Computed values

We ran r2SCAN+rVV10 on a free-standing (-111) slab of monoclinic (P21/c) ZrO2 with 5 cation layers (with 1 × (3 O replaced by 2 N) on each face per 44 Å² cell) (remark: not checked against measurements) and found that its interlayer separation Δz between cation planes 1 and 2 (plane 1 at the surface, two-face average) is 3.094 Å and its interlayer separation Δz between cation planes 2 and 3 (plane 1 at the surface, two-face average) is 3.180 Å.
We ran r2SCAN+rVV10 on a slab model of the orthorhombic Pca21 HfO2 (100) surface (free-standing, 6 cation layers) (polar axis c, with 1 × (O replaced by 2 F) on each face per 25 Å² cell) (remark: not checked against measurements) and found that its interlayer separation Δz between cation planes 1 and 2 (plane 1 at the surface, two-face average) is 2.621 Å, its interlayer separation Δz between cation planes 2 and 3 (plane 1 at the surface, two-face average) is 2.621 Å and its interlayer separation Δz between cation planes 3 and 4 (plane 1 at the surface, two-face average) is 2.619 Å.
We ran r2SCAN+rVV10 on the 6-cation-layer unsupported (001) slab of anatase TiO2 (space group I41/amd) (2×2 cell, with 1 H2O taken up on each face per 57 Å² cell) (remark: not checked against measurements) and found that its interlayer separation Δz between cation planes 1 and 2 (plane 1 at the surface, two-face average) is 2.362 Å, its interlayer separation Δz between cation planes 2 and 3 (plane 1 at the surface, two-face average) is 2.388 Å and its interlayer separation Δz between cation planes 3 and 4 (plane 1 at the surface, two-face average) is 2.383 Å.
We ran r2SCAN+rVV10 on a free-standing (001) film of 2 cation layers cut from monoclinic (P21/c) Hf0.5Zr0.5O2 (Hf and Zr in alternate planes, bare) (remark: not checked against measurements; it may have no barrier to the lower form; only metastable) and found that its cation interlayer distance d_1,2, counted from the higher-vacuum-level face is 2.618 Å.
We ran r2SCAN+rVV10 on a freestanding ZnO thin film with (10-10) orientation and 6 cation layers derived from the wurtzite structure (P63mc) (2×1 cell, with 3 HF taken up on each face per 34 Å² cell) (remark: not checked against measurements) and found that its interlayer separation Δz between cation planes 1 and 2 (plane 1 at the surface, two-face average) is 2.857 Å, its interlayer separation Δz between cation planes 2 and 3 (plane 1 at the surface, two-face average) is 2.804 Å and its interlayer separation Δz between cation planes 3 and 4 (plane 1 at the surface, two-face average) is 2.800 Å.
When an unsupported (100) slab of rutile GeO2 (space group P42/mnm) containing 2 cation layers (bare) is calculated with r2SCAN+rVV10 (remark: not checked against measurements; the film left that phase as it relaxed, and what it became depends on the search), the interlayer separation Δz between cation planes 1 and 2 (plane 1 at the surface, two-face average) is 2.099 Å.
We ran r2SCAN+rVV10 on an unsupported (100) nanosheet of 8 cation layers taken from cubic rock-salt MgO (Fm-3m) (2×2 cell, with 2 H2O taken up on each face per 35 Å² cell) (remark: not checked against measurements) and found that its interlayer separation Δz between cation planes 1 and 2 (plane 1 at the surface, two-face average) is 2.083 Å, its interlayer separation Δz between cation planes 2 and 3 (plane 1 at the surface, two-face average) is 2.096 Å, its interlayer separation Δz between cation planes 3 and 4 (plane 1 at the surface, two-face average) is 2.093 Å and its interlayer separation Δz between cation planes 4 and 5 (plane 1 at the surface, two-face average) is 2.092 Å.
When a free-standing (110) film of 5 cation layers cut from zinc blende (F-43m) AlN (indexed on a 4.4 × 4.4 × 4.4 Å cell, bare) is calculated with r2SCAN+rVV10 (remark: not checked against measurements), the interlayer separation Δz between cation planes 1 and 2 (plane 1 at the surface, two-face average) is 1.310 Å and the interlayer separation Δz between cation planes 2 and 3 (plane 1 at the surface, two-face average) is 1.586 Å.
We ran r2SCAN+rVV10 on a free-standing (110) film of 8 cation layers cut from cubic (fluorite, Fm-3m) CeO2 (with 1 × (O replaced by 2 Cl) on each face per 42 Å² cell) (remark: not checked against measurements) and found that its interlayer separation Δz between cation planes 1 and 2 (plane 1 at the surface, two-face average) is 1.845 Å, its interlayer separation Δz between cation planes 2 and 3 (plane 1 at the surface, two-face average) is 1.944 Å, its interlayer separation Δz between cation planes 3 and 4 (plane 1 at the surface, two-face average) is 1.911 Å and its interlayer separation Δz between cation planes 4 and 5 (plane 1 at the surface, two-face average) is 1.925 Å.
When a freestanding corundum-type Al2O3 (α phase, R-3c) nanosheet with (11-20) faces and a thickness of 4 cation layers (indexed on a 4.8 × 4.8 × 13.0 Å cell, bare) is calculated with r2SCAN+rVV10 (remark: not checked against measurements), the interlayer separation Δz between cation planes 1 and 2 (plane 1 at the surface, two-face average) is 2.357 Å and the interlayer separation Δz between cation planes 2 and 3 (plane 1 at the surface, two-face average) is 2.388 Å.